First-principles data

At the harmonic transition-state theory on RPBE//rev-vdW-DF2 level, the reaction Ru(Me-amd)2(CO)* → Ru(Me-amd)(CO)* + Me-amd* on Ru(10-11) (Me-amd: N,N'-dimethylacetamidinate) shows a log10 of the forward rate constant in s⁻¹ at 200 °C of 9.7, a log10 of the forward rate constant in s⁻¹ at 300 °C of 10.4 and a log10 of the forward rate constant in s⁻¹ at 400 °C of 11.0.